First-principles data

Formula  Symmetry  Functional  Remark  Largest site-resolved magnetic moment [μ_B]  Saturation magnetisation μ_0M_s [T]
La2O2Br  I4/mmm  r2SCAN+rVV10  the magnetic order is undecided  0.11  0.11